First-principles data

GFN1-xTB (tight binding) gives Ga3BAs4 (R3m) an atomic volume of 21.2 A^3/atom.